crystal, case, functional, remark, "free energy of activation ΔG_act (25 °C, max. rise from reactants or any prior minimum) [kJ/mol]", log10 of the Eyring rate constant per bond (s⁻¹) at 25 °C and 1 M etchant
wet chemical oxidation of the Si-Si bond of SiH₂(SiH₃)-SiH₃ (Si cluster model) with aqueous H₂O₂, "1 further explicit water, etchant at 1 mol/L, multistep oxidation", LC-ωPBE-D3(BJ)/SMD//B3LYP-D4, this method missed its lab check, 150.7, -13.6